Simulation summary

BEEF-vdW on rescaled rev-vdW-DF2 geometries gives the Zn_Cu defect 3.5 Å beneath the Al-terminated (001) surface of θ-CuAl2 (remark: the same calculation in rev-vdW-DF2 missed its lab check on pure metals) an energy to replace one copper atom with zinc using the elemental solids as reservoirs of 0.65 eV.